We ran r²SCAN on Rh3In2S2 (space group No. 166) and found that its average atomic basin volume of rhodium from Bader analysis is 16.9 Å³, its average atomic basin volume of indium from Bader analysis is 17.6 Å³ and its average atomic basin volume of sulfur from Bader analysis is 19.4 Å³.
We ran r²SCAN on PdNb4Se8 (space group No. 194) and found that its average atomic basin volume of palladium from Bader analysis is 16.7 Å³, its average atomic basin volume of niobium from Bader analysis is 14.2 Å³ and its average atomic basin volume of selenium from Bader analysis is 25.0 Å³.
When AlPS4 (space group P-1) is calculated with r2SCAN+rVV10, the average atomic basin volume of aluminum from Bader analysis is 5.0 Å³, the average atomic basin volume of phosphorus from Bader analysis is 10.1 Å³ and the average atomic basin volume of sulfur from Bader analysis is 29.1 Å³.
When delta-Ni5Ga3 is calculated with r²SCAN, the average atomic basin volume of nickel from Bader analysis is 11.5 Å³ and the average atomic basin volume of gallium from Bader analysis is 11.4 Å³.